Simulation summary

| formula | system | theory | remark | transition-state energy relative to the adsorbed reactant [eV] |
|---|---|---|---|---|
| reaction dmpd* → CH3C(CH)CHC(CH2)CH3* + H* on Ru(0001) | dmpd: 2,4-dimethylpentadienyl | rev-vdW-DF2 | this method missed its lab check | 0.32 |